First-principles data

We ran r2SCAN on monoclinic neodymium disilicate (Nd2Si2O7) (#14) and found that its free path beyond which half of the heat is carried at 300 K by the Boltzmann equation in r2SCAN is 27.2 nm and its share of the heat-carrying phonons' scattering that is by four-phonon collisions at 300 K by the Boltzmann equation in r2SCAN is 6 %. We ran r2SCAN on lithium tungstate-II and found that its free path beyond which half of the heat is carried at 300 K by the Boltzmann equation in r2SCAN is 45.1 nm and its share of the heat-carrying phonons' scattering that is by four-phonon collisions at 300 K by the Boltzmann equation in r2SCAN is 6 %. We ran r2SCAN on trigonal lanthanum oxyselenide (La2O2Se) (#164) (temperature: 300) and found that its free path beyond which half of the heat is carried at 300 K by the Boltzmann equation in r2SCAN is 41.7 nm. We ran r2SCAN+rVV10 on orthorhombic LiBaYO3 (#63) (temperature: 300) and found that its free path beyond which half of the heat is carried at 300 K by the Boltzmann equation in r2SCAN is 9.9 nm. When YBrF2 (R-3m) is calculated with r2SCAN+rVV10, the free path beyond which half of the heat is carried at 300 K by the Boltzmann equation in r2SCAN is 10.3 nm, the mean lattice thermal conductivity with one isotope of each element at 300 K by the Boltzmann equation in r2SCAN is 2.12 W/(m K), the share of the heat-carrying phonons' scattering that is by four-phonon collisions at 300 K by the Boltzmann equation in r2SCAN is 10 % and the lattice thermal conductivity in r2SCAN with dispersion forces at 300 K in the best direction is 2.7 W/(m K).